{"compound": "BaSrTi2O6", "space_group": "R3m", "system": "(0001)-plane biaxial strain: +2%, cell clamped out of plane", "method": "PBEsol", "mean distance to the nearest neighbour [Å]": 2.053, "shortest distance from Sr to its first shell of neighbours [Å]": 2.688, "longest distance from Sr to its first shell of neighbours [Å]": 2.934}